Q: What does r²SCAN on r²SCAN+rVV10 geometries give for a C atom (in C12H33N4Zr; bonded to 3 H and C; C-C 1.51 Å) of reacted Zr(NEtMe)4 (turned into C12H33N4Zr (with H from the slab, on O)) on SiO$_2$(0001) (α-quartz, 9.7 geminal silanols/nm²) (adsorbed at an areal density of 0.70/nm²) (remark: other products may be lower)?
A: The Bader charge on C in the ground state is 0.03 e, the QTAIM charge of C in the presence of the core hole, including the hole's charge is -1.11 e and the change in adsorbate Bader electron population from the ground state to the core-hole state (overestimates electron transfer) is 0.06.